Computed values

Sb in place of one Si atom 3.4 Å below the Si/Ti-terminated TiSi(210) surface, axes b < c < a by rev-vdW-DF2 → height h of Sb above the top atoms of the bare surface -3.26 angstrom, off-site displacement of Sb 0.15 angstrom, distance between Sb and the closest Si atom 2.59 angstrom, distance between Sb and the closest Ti atom 2.61 angstrom, net Bader charge of Sb -1.02 e, maximum relaxation distance of any host atom 0.22 angstrom